Computed values

HSE06 on r2SCAN geometries run on non-crystalline InGaZnO4 formed by cooling at 3 kelvin per picosecond, Ga atom (bonded to 4 O; 3.80 Å from the defect) at an O vacancy holding one H (charge +1; as H on metal; the missing O was bonded to 3 In; nearest metals In at 2.1 Å, In at 2.1 Å, In at 2.2 Å, Zn at 2.9 Å and Ga at 3.4 Å) (remark: such values missed their lab check; a learned potential made the glass) finished: ⁷¹Ga C_Q = -20.7 MHz